crystal, case, theory, remark, thermodynamic charge-state transition energy (+2/0) measured from the valence band top of 4H-SiC [eV]
N on C's site with added H near the interface of nitrided SiO2 on the polar faces of 4H-SiC, "3.8 Å from interface 1 into the 4H-SiC, Si-face (0001) 4H-SiC in contact with nitrided SiO2", TASK, one site in one model; its depth differs with its charge; the same calculation in HSE06 missed its lab check, 1.08